Formula; Case; Functional; Remark; log₁₀ of the reaction probability per gas-surface collision at 300 °C, without blocking by the layer
the reaction Rh(acac)(cod)* → Rh(CH3C(O)CHC(CH2)O)(cod)* + H* on Rh(211) precovered with 7.9 NH per nm²; 1.78 nm² cell, acac: acetylacetonate, cod: 1,5-cyclooctadiene; harmonic transition-state theory on r²SCAN+rVV10//rev-vdW-DF2; "the same calculation in rev-vdW-DF2 missed its lab check on clean surfaces' barriers; any barrier to entering the layer is left out; the slab's lower magnetic state isn't used; may be too fast, as any rise to the separated fragments isn't counted"; -1.4
reaction Ru(acac)2(CO)2* → Ru(acac)2(CO)* + CO* on Ru(0001) precovered with 4.4 C2H5 per nm²; 1.59 nm² cell, acac: acetylacetonate; harmonic transition-state theory on r²SCAN+rVV10//rev-vdW-DF2; "the same calculation in rev-vdW-DF2 missed its lab check on clean surfaces' barriers; the layer rearranges into a higher form than its reference, and a lower one may exist; the search may have missed a lower arrangement of the layer; any barrier to entering the layer is left out; may be too fast, as any rise to the separated fragments isn't counted"; 0.0
CH₃OH* → CH₃O* + H* on Mo(110) precovered with 12.5 CO/nm²; simulation cell of 1.12 nm² in the surface plane; harmonic transition-state theory on RPBE//rev-vdW-DF2; any barrier to entering the layer is left out; -19.2
bond cleavage in HCOOH* to yield CHOH* and O* on Ir(211) with an acetylacetonate adlayer of 1.6 ligands nm⁻²; 1.82 nm² cell, acac: acetylacetonate; harmonic transition-state theory on rev-vdW-DF2; "this method missed its lab check on clean surfaces' barriers; the layer has a lower arrangement that the search missed; counts from the reactant's rearranged layer; the top may be too high, as its layer is in a higher form than the reactant's; the search may have missed a lower arrangement of the layer; any barrier to entering the layer is left out"; -2.4